Q: What does DFT-r2SCAN give for tetragonal Cu2Sc3S3 (space group I4/mmm)?
A: The formation energy per atom is -1.35 eV per atom.

Task: estimate the DFT-r2SCAN result for monoclinic Al6ON3 (space group C2/m).
Answer: formation energy per atom -1.44 eV per atom

Q: What does DFT-r2SCAN give for Pt2Al3Si (space group R3m)?
A: The formation energy per atom is -0.88 eV per atom.

Task: estimate the r²SCAN+rVV10 result for La2SiN2S2 (space group C2/c).
Answer: formation energy per atom -1.95 eV per atom

Q: What does DFT-r2SCAN give for monoclinic Hf2TiN4 (space group P2_1/c)?
A: The formation energy per atom is -1.78 eV per atom.

Task: estimate the DFT-r2SCAN result for monoclinic RaBaCuInS4 (space group P2_1/c) (without spin polarization).
Answer: formation energy per atom -1.49 eV per atom

Task: estimate the DFT-r2SCAN result for Co4Sn5 (space group Cmcm).
Answer: formation energy per atom 0.13 eV per atom

Task: estimate the DFT-r2SCAN result for hexagonal PdCuC (space group P6_3/mmc).
Answer: formation energy per atom 0.18 eV per atom

Task: estimate the DFT-r2SCAN result for tetragonal La5Ru2Bi (space group I4/mcm).
Answer: formation energy per atom -0.54 eV per atom

Task: estimate the r²SCANh result for Li5GaS4 (space group P-42m).
Answer: formation energy per atom -1.31 eV per atom

Task: estimate the revTPSS result for orthorhombic FeCo2B (space group Pnma).
Answer: formation energy per atom -0.24 eV per atom

Q: What does DFT-r2SCAN give for Zn3InSi (space group P-3) (no spin)?
A: The formation energy per atom is 0.05 eV per atom.

Q: What does DFT-r2SCAN give for trigonal Li2Si (space group P3_121) (without spin polarization)?
A: The formation energy per atom is -0.06 eV per atom.

Task: estimate the DFT-r2SCAN result for Si8B12P (space group P-1) (no spin).
Answer: formation energy per atom -0.06 eV per atom

Q: What does DFT-HSE06 give for rhombohedral La3AcAl4O12 (space group R-3c)?
A: The formation energy per atom is -3.43 eV per atom.

Task: estimate the r²SCAN+rVV10 result for AuWSe3 (space group P-3m1).
Answer: formation energy per atom -0.25 eV per atom

Q: What does r²SCAN+U give for RuSiO5 (space group C2/m)?
A: The formation energy per atom is -1.69 eV per atom.

Task: estimate the DFT-r2SCAN result for orthorhombic Mn3FeIr2 (space group Imma).
Answer: formation energy per atom -0.32 eV per atom

Task: estimate the DFT-r2SCAN result for Li7O2 (space group P21/m).
Answer: formation energy per atom -1.31 eV per atom

Task: estimate the DFT-r2SCAN result for Mo2O5 (space group Cmmm).
Answer: formation energy per atom -2.07 eV per atom

Q: What does DFT-r2SCAN give for trigonal WRe2OsC2 (space group P3m1)?
A: The formation energy per atom is 0.00 eV per atom.

Q: What does DFT-r2SCAN give for hexagonal Ti4Fe2AlC5 (space group P6_3/mmc)?
A: The formation energy per atom is -0.62 eV per atom.

Task: estimate the r²SCAN+rVV10 result for monoclinic IrSiTe (space group P2/m) (without spin polarization).
Answer: formation energy per atom -0.45 eV per atom

Q: What does DFT-r2SCAN give for AlIrO3 (space group C2/m)?
A: The formation energy per atom is -1.84 eV per atom.

Q: What does DFT-r2SCAN give for ScCoRhSn (space group F-43m)?
A: The formation energy per atom is -0.67 eV per atom.

Task: estimate the DFT-r2SCAN result for tetragonal TaMoCrC (space group P4/nmm).
Answer: formation energy per atom -0.01 eV per atom

Task: estimate the DFT-r2SCAN result for monoclinic Ta2O2N (space group P2_1/m) (without spin polarization).
Answer: formation energy per atom -1.84 eV per atom

Q: What does r²SCAN+rVV10 give for triclinic Mg2SnMoSe6 (space group P-1)?
A: The formation energy per atom is -0.88 eV per atom.

Q: What does DFT-r2SCAN give for Ti2SiN4 (space group Pbam)?
A: The formation energy per atom is -1.35 eV per atom.

Task: estimate the r²SCAN+rVV10 result for tetragonal Tl4SnTe3 (space group I4/mcm).
Answer: formation energy per atom -0.33 eV per atom

Task: estimate the DFT-r2SCAN result for orthorhombic FeRh2H (space group Immm).
Answer: formation energy per atom 0.01 eV per atom

Task: estimate the DFT-r2SCAN result for monoclinic Zn2GeN2 (space group Pc).
Answer: formation energy per atom -0.11 eV per atom